InTa<sub>4</sub>C<sub>3</sub> in P6<sub>3</sub>/mmc, Ge substitutional on C (Ge<sub>C</sub>) (site 1 of 2), doped with 16.7% germanium / hybrid DFT (HSE06) / density of states within about 0.4 eV of the Fermi energy: 0.338 states/eV per atom
Mo5Ag2 in I4/mmm, In substituting for Ag, 1 in 10 / r2SCAN+SOC (remark: doubtful: the cells may differ in a second way, such as a distortion that only some of them made, so their differences needn't come from the stated change) / density of states within about 0.4 eV of the Fermi energy: 0.673 states/eV per atom
hexagonal uranium sesquinitride, W substitutional on U (W<sub>U</sub>), 1 of 12 replaced / DFT (r2SCAN) / density of states within about 0.4 eV of the Fermi energy: 0.648 states/eV per atom / spin polarization around the Fermi energy: 82.88 % / net spin magnetisation per cell: 18 μB / highest spin magnetic moment among all atomic sites: 1.931 μB
Cu3PSe4 in P-43m, Sb substituting for Se, 1 in 16 / PBEsol+D3 / density of states within about 0.4 eV of the Fermi energy: 0.404 states/eV per atom
MoTa<sub>3</sub>AsP<sub>3</sub> in Amm2 / DFT (PBEsol) / density of states within about 0.4 eV of the Fermi energy: 0.322 states/eV per atom
Li2MgIr in P-43m, Ca substituting for Mg (next to 4 Ir, 4 Li and 6 Mg), 1 in 8 / r2SCAN-L / density of states within about 0.4 eV of the Fermi energy: 0.334 states/eV per atom
Cr<sub>2</sub>Mo<sub>3</sub>N<sub>5</sub> in P-6m2, neutral C interstitial (C<sub>i</sub>), 40-atom supercell / DFT (LDA) / density of states within about 0.4 eV of the Fermi energy: 0.608 states/eV per atom
Pd<sub>6</sub>BaGe<sub>4</sub> in P-6m2, neutral vacancy on the Ge sublattice (V<sub>Ge</sub>) (10-fold site), 33-atom supercell / hybrid DFT (HSE06) / density of states within about 0.4 eV of the Fermi energy: 0.324 states/eV per atom
HfZrCN in I-4m2, B substituting for C, 1 in 8 / DFT (PBEsol) / density of states within about 0.4 eV of the Fermi energy: 0.246 states/eV per atom
NbW7 in P4/mmm, Cr substituting for Nb, 1 in 4 / TM / density of states within about 0.4 eV of the Fermi energy: 0.426 states/eV per atom
Zn<sub>6</sub>CoIr in Pmm2, neutral vacancy on the Zn sublattice (V<sub>Zn</sub>) (site 2 of 4), 32-atom supercell / hybrid DFT (HSE06) / density of states within about 0.4 eV of the Fermi energy: 0.313 states/eV per atom
Ca2Pt3Cu in R-3m / hybrid DFT (HSE06) / density of states within about 0.4 eV of the Fermi energy: 0.392 states/eV per atom
Ba2CuN2 in I4/mmm, Sr substituting for Ba, 1 in 10 / r2SCAN+SOC / density of states within about 0.4 eV of the Fermi energy: 0.591 states/eV per atom
InSc<sub>2</sub>MgN in P4/mmm, neutral In-on-Sc antisite defect (In<sub>Sc</sub>), 30-atom supercell / DFT (PBEsol) / density of states within about 0.4 eV of the Fermi energy: 0.273 states/eV per atom
Ni<sub>2</sub>ScSi in P6<sub>3</sub>/mmc, neutral vacancy on the Sc sublattice (V<sub>Sc</sub>), 32-atom supercell / hybrid DFT (HSE06) / density of states within about 0.4 eV of the Fermi energy: 0.385 states/eV per atom
L12 trinickel aluminide, Cu substitutional on Ni (Cu<sub>Ni</sub>), 1 of 24 replaced / hybrid DFT (HSE06) / density of states within about 0.4 eV of the Fermi energy: 0.258 states/eV per atom / spin polarization around the Fermi energy: 1.00 % / net spin magnetisation per cell: 9.898 μB / highest spin magnetic moment among all atomic sites: 0.618 μB